First-principles data

Calculations on As incorporated on the Se sublattice (site 4 of 8) in Zn3HgCd4Se8 (space group No. 156) (1 in 24) with PBEsol (remark: doubtful) yield a M_tot per cell of 0.385 μB and a maximum local spin moment of 0.086 μB.